Task: estimate the r²SCAN+rVV10 result for C$_8$H$_6$Cl$_3$NO (#7).
Answer: elastic stiffness C46 1.8 GPa

Q: What does r²SCAN+rVV10 give for Bi$_4$V$_2$O$_{11}$ (#1)?
A: The elastic stiffness C11 is 65.5 GPa, the elastic stiffness C12 is 15.7 GPa, the elastic stiffness C13 is 24.3 GPa, the elastic stiffness C22 is 67.9 GPa, the elastic stiffness C23 is 18.0 GPa and the elastic stiffness C33 is 48.5 GPa.

Q: What does r2SCAN give for Pd2PrAs2 (No. 139)?
A: The elastic stiffness C11 is 173 GPa, the elastic stiffness C12 is 66.1 GPa, the elastic stiffness C13 is 99.6 GPa, the elastic stiffness C33 is 158 GPa, the elastic stiffness C44 is 50.1 GPa and the elastic stiffness C66 is 31.2 GPa.

Task: estimate the r²SCAN+rVV10 result for Ge2SiSe4 (P21/c).
Answer: elastic stiffness C46 1.5 GPa

Task: estimate the r2SCAN result for Zr$_2$Cu$_2$In (#65).
Answer: elastic stiffness C44 63.0 GPa, elastic stiffness C55 60.2 GPa and elastic stiffness C66 81.1 GPa

Task: estimate the r2SCAN result for HfTa4B6 (Cmmm).
Answer: elastic stiffness C44 258 GPa, elastic stiffness C55 280 GPa and elastic stiffness C66 224 GPa

Task: estimate the r²SCAN+rVV10 result for Cs$_4$GeSiS$_6$ (#8).
Answer: elastic stiffness C44 5.8 GPa, elastic stiffness C55 11.1 GPa, elastic stiffness C66 2.8 GPa, elastic stiffness C15 6.9 GPa, elastic stiffness C25 0.1 GPa and elastic stiffness C35 -0.2 GPa

Task: estimate the r²SCAN+rVV10 result for C$_{14}$H$_8$N$_2$O$_6$U (#2).
Answer: elastic stiffness C24 21.5 GPa, elastic stiffness C25 -19.7 GPa, elastic stiffness C26 -10.3 GPa, elastic stiffness C34 50.4 GPa, elastic stiffness C35 -41.2 GPa and elastic stiffness C36 -28.1 GPa